Computed values

Formula, Symmetry, Case, Method, Remark, Result
a Si dangling bond (backed by two C and one O) with added H near the interface of SiO2 on 3C-SiC(001), -, 0.7 Å into the 3C-SiC from interface 1, HSE06, one site in one model; a lower structure may be missing; this method missed its lab check, "Eb(H) at constant q = 0 (vs. free H atom, Eb > 0 means bound) 3.77 eV; binding energy (positive if bound) relative to a free H atom (Fermi level at the VBM of 3C-SiC) 2.32 eV; binding energy (positive if bound) relative to a free H atom (Fermi level at mid-gap of 3C-SiC) 3.43 eV; binding energy (positive if bound) relative to a free H atom (Fermi level at the CBM of 3C-SiC) 3.77 eV"
monoclinic hafnium oxide, P21/c, "W–Si defect pair (W_{Hf}–Si_{Hf}), charge -1, spin 1/2, about C1 symmetry, nucleus: W with 7 O at 2.04 to 2.18 Å, part of the defect and with the most spin", r2SCAN on HSE06 geometries, "transition-metal guests' couplings missed their lab check; may be spin-contaminated; the orbital term is left out, and may be large; the isotropic part lacks core polarization; in a test radical the isotropic part was over 25% off the all-electron value", anisotropic ¹⁸³W hyperfine coupling constant b (A∥ = a + 2b) -15.8 MHz
Mo-site-doped 2H-MoS2 (P63/mmc) with an atomic ratio Fe/(Mo + Fe) of 4.17% (7.7×10²⁰ cm⁻³), -, "bulk vdW solid, neutral dopant array, undoped-host lattice parameters from r2SCAN+rVV10, site point group mm2, SOC off", LAK on r2SCAN+rVV10 geometries, "not checked against measurements; another form is close in energy, and other methods may prefer it", EV(doped) − EV(undoped) with the host cores aligned -0.016 eV; band-unfolding weight of the VBM state 72 %; Fe contribution to the valence band maximum 7.7 %; VB edge exchange splitting (minority spin minus majority spin) -0.041 eV; EC(doped) − EC(undoped) with the host cores aligned 0.006 eV; Bloch character retained by the conduction band edge 80 %
net reaction Ru(CH2CHCHCH2)(CO)3(gas) + 4 HCHO(gas) → Ru(solid) + 2 C2H2(gas) + 7 CO(gas) + 5 H2(gas), -, -, optB88-vdW//rev-vdW-DF2, "this method missed its lab check, putting depositions too far uphill", "ΔE_rxn (electronic) 8.31 eV; ΔG_rxn (200 °C, each gas at 1 bar) 1.22 eV; ΔG_rxn (300 °C, each gas at 1 bar) -0.01 eV; ΔG_rxn (400 °C, each gas at 1 bar) -1.24 eV"
"InGaZnO4 (amorphous, quench rate = 3 K/ps)", -, "Ga atom (bonded to 4 O; 3.54 Å from the defect) at an O vacancy holding one H (charge +1; as H on metal; the missing O was bonded to 1 In, 1 Ga and 1 Zn; nearest metals Ga at 1.9 Å, Zn at 1.9 Å, In at 2.2 Å, Ga at 3.5 Å and Ga at 3.5 Å)", r2SCAN, such values missed their lab check; a learned potential made the glass, gallium-71 quadrupolar coupling C_Q 14.4 MHz; asymmetry ηQ of the quadrupole coupling tensor 0.26
ordered Hf0.5Zr0.5O2, Pc, "O–Si defect pair (O_{i}–Si_{Hf}), polar orthorhombic phase, Hf and Zr in alternate (001) planes, charge -1, spin 1/2, about C1 symmetry, nucleus: O with 1 Si at 1.75 Å, 1 O at 1.98 Å and 2 Zr at 2.14 to 2.29 Å, part of the defect and with the most spin", r2SCAN on HSE06 geometries, "this charge is never the stable one; the sign means little, as η is near 1", ¹⁷O quadrupolar coupling constant CQ -5.28 MHz
solid CdF2, Fm-3m, etch reaction CdF2(s) + Hacac(g) → CdF(acac)(g) + HF(g), r2SCAN+rVV10, -, "overall reaction energy, normalized per atom removed 2.94 eV"
Rh, Fm-3m, "(110) surface, unreconstructed", RPBE on rescaled PBEsol geometries, not checked against measurements, E_surf 2.14 J/m^2
the gas-phase protolysis TiH2Cl2 + H2 → TiH3Cl + HCl, -, -, collision-limit rate theory on PW6B95-D3(BJ)//ωB97X-D3(BJ), "the same calculation in ωB97M-V missed its lab check on rates; no saddle was found, and the real rate may be far lower", upper bound on log10(k∞/cm³ molecule⁻¹ s⁻¹) at 100 °C -36.3; upper bound on log10(k∞/cm³ molecule⁻¹ s⁻¹) at 200 °C -30.3; upper bound on log10(k∞/cm³ molecule⁻¹ s⁻¹) at 300 °C -26.5; upper bound on log10(k∞/cm³ molecule⁻¹ s⁻¹) at 400 °C -23.8
cubic gallium arsenide, -, "substitutional Pd impurity at the Ga site, total spin moment of 2 μB in the -1 charge state and 1 μB in the -2 charge state", r2SCAN, the spin is unsure; such energies were too low in their lab check, "vertical optical ionization energy, electron to the conduction band, initial charge state -2 0.16 eV; vertical PL energy, valence band hole captured by the defect at q = -2 0.80 eV"
silicon-I, -, "Te–S defect pair (Te_{Si}–S_{Si}), total spin moment of 1 μB in the +1 charge state and 0 μB in the 0 charge state", r2SCAN, depends on the cell's size; such values missed their lab check, "lattice relaxation energy in charge state +1, starting from the relaxed structure of charge state 0 0.01 eV; Huang-Rhys parameter for charge state +1, from the relaxed geometry of charge state 0 0.47; effective phonon energy at charge +1, +1/0 configuration coordinate 19 meV; lattice relaxation energy in charge state 0, starting from the relaxed structure of charge state +1 0.01 eV; Huang-Rhys parameter for charge state 0, from the relaxed geometry of charge state +1 0.46; effective phonon energy at charge 0, +1/0 configuration coordinate 19 meV"
bare (010)-oriented β-Ga2O3 surface, -, "C atom (bonded to 3 H and N; 2.6 Å above the adsorbate-free surface's top heavy atom; one of 5 alike) of intact adsorbed HfCp(NMe2)3, adsorbed at an areal density of 0.73/nm²", r2SCAN ΔSCF on r2SCAN+rVV10 geometries, "not checked against measurements; the surface is metastable, as it has a lower form; partly dissociated, with a bond stretched by over 18%; a bond of the surface opens", C 1s binding energy shift vs. C bound to 3 H and N in HfCp(NMe2)3 vapor 0.61 eV; ΔBE_initial(C 1s) vs. C bonded to 3 H and N in HfCp(NMe2)3(g) 1.59 eV; final-state (relaxation) contribution to the C 1s binding-energy shift vs C bound to 3 H and one N in gaseous CpHf(NMe2)3 -0.98 eV
α-alumina, R-3c, "Zr–Ge defect pair (Zr_{Al}–Ge_{Al}), charge -1, spin 1/2, about C3 symmetry, nucleus: O with 3 Al at 1.82 to 1.92 Å and 1 Ge at 2.00 Å, 2.0 Å from the atom with the most spin, mean of 3 alike", DD-PBE0 on HSE06 geometries, -, isotropic part of the ¹⁷O hyperfine tensor -53.7 MHz; A_dip(¹⁷O) (A∥ = A_iso + 2A_dip) -11.2 MHz; ¹⁷O quadrupolar coupling constant CQ -1.95 MHz; spin density integrated over the atom's Voronoi cell 0.068 electrons
wurtzite AlN, P63mc, "Hf on Al's site next to Zr on Al's site, charge +1, spin 1/2, about C1 symmetry, nucleus: Al with 4 N at 1.86 to 1.90 Å, 5.4 Å from the atom with the most spin", PBEsol on HSE06 geometries, the isotropic part lacks core polarization, isotropic component of the aluminum-27 hyperfine interaction 18.9 MHz; ²⁷Al anisotropic hyperfine constant b (A∥ = a + 2b) 0.80 MHz
Si-O bond-breaking step in wet etching of SiO2 (modeled by the Si(OSiH3)(OH)2-OSiH3 cluster) by liquid water, -, "no further explicit waters, etchant at 1 mol/L, associative path", DLPNO-CCSD(T)/CBS//B3LYP-D4 plus ωB97M-V/SMD solvation, this method missed its lab check, ΔG‡ at 25 °C (maximum rise in G from the reactants or any prior minimum) 153.2 kJ mol⁻¹; log10(k_Eyring/s⁻¹) per bond at 25 °C in pure water -14.0
the reaction MoO2Cl2(g) + 5/2 SiH4(g) → MoSi2(s) + 1/2 SiCl4(g) + 3 H2(g) + 2 H2O(g), -, -, CCSD(T) with measured sublimation enthalpies and rev-vdW-DF2's formation energy of the solid, -, reaction enthalpy at 298 K -4.26 eV
amorphous In-Ga-Zn oxide (In:Ga:Zn = 1:1:4), -, "O atom (bonded to 1 In and 2 Zn; 3.34 Å from the defect) at an O vacancy holding one H (charge -1; as H on metal; the missing O was bonded to 1 In and 2 Zn; nearest metals Zn at 1.6 Å, Zn at 1.8 Å, In at 1.8 Å, Zn at 2.8 Å and In at 2.9 Å)", LAK on r2SCAN geometries, "such values missed their lab check; a learned potential made the glass; metals trap two of the electrons, and in HSE06 such forms are almost never as stable as charge +1; the sign means little, as η is near 1", ¹⁷O QCC (C_Q) 3.01 MHz
isolated Zn atom on a single MoSe2 layer, -, -, rev-vdW-DF2, the same calculation in r2SCAN+rVV10 missed its lab check on metal adatoms, "adatom adsorption energy, E_ads = E(slab+atom) − E(slab) − E(atom) -0.160 eV"
gaseous TeHI, -, name: hydridoiodotellurium, binary-encounter-Bethe (BEB) theory on G0W0 levels//ωB97X-D3(BJ), this method missed its lab check, peak electron-impact total ionization cross section (TICS) 11.8 Å²
cleavage of the Si–N bond in the silicon nitride model cluster Si(OH)3-NHSi(OH)3 by aqueous OH⁻ in the presence of N(CH3)4⁺, -, "microsolvated by 3 additional H2O, c(preassociated etchant) = 1 mol/L, associative path", LC-ωPBE-D3(BJ)/SMD//B3LYP-D4, this method missed its lab check, Gibbs free energy of the product complex relative to the separated reactants at 25 °C -64.2 kJ mol⁻¹
gaseous PtMe(cod), -, "name: (1,5-cyclooctadiene)(methyl)platinum", G0W0@ωB97X-D3(BJ)//ωB97X-D3(BJ), not checked against measurements, "binding energy of occupied level 25 counted down from the HOMO, degenerate levels counted once 21.8 eV; binding energy of occupied level 26 counted down from the HOMO, degenerate levels counted once 22.5 eV; binding energy of occupied level 27 counted down from the HOMO, degenerate levels counted once 24.7 eV; binding energy of occupied level 28 counted down from the HOMO, degenerate levels counted once 26.3 eV"
amorphous In-Ga-Zn-O (In:Ga:Zn = 3:1:2), -, "In atom (bonded to 6 O; 3.49 Å from the defect) at an O vacancy with one H 3.6 Å away (charge -1; as H on metal; the missing O was bonded to 3 In and 1 Ga; the metals nearest to the vacant site are Zn at 1.5 Å, Ga at 1.6 Å, In at 2.5 Å, Zn at 2.8 Å and Zn at 3.5 Å)", LAK on r2SCAN geometries, "such values missed their lab check, which had only other elements; a learned potential made the glass; it may ionize in a larger cell; metals trap two of the electrons, and in HSE06 such forms are almost never as stable as charge +1", ¹¹⁵In NMR quadrupolar coupling parameter C_Q -372 MHz
aqueous-phase scission of the silicon–oxygen bond in Si(OSiH3)2F-OSiH3 (a molecular model for SiO2) by the OH⁻ ion, -, "3 additional explicit water molecules, 1 M etchant, associative mechanism", ωB97M-V/SMD//B3LYP-D4, "this method missed its lab check; no saddle was found, so a constrained structure stands in for it", "first transition-state free energy referenced to the reactants at infinite separation (silicon–oxygen bond formation, 25 °C) 36.8 kJ mol⁻¹"
isolated Hf atom on a single MoTe2 layer, -, -, transition-state theory on PBEsol with r2SCAN+rVV10's prefactor, "the same calculation in r2SCAN+rVV10 missed its lab check on barriers; a closer site of lower spin may have been missed; the adatom is metastable, as it's lower once it enters or rearranges the surface", hopping rate per path in the easiest direction at 25 °C 12 s⁻¹; hopping rate per path in the easiest direction at 100 °C 2400 s⁻¹; hopping rate per path in the easiest direction at 250 °C 980000 s⁻¹; hopping rate per path in the easiest direction at 400 °C 2.8e+07 s⁻¹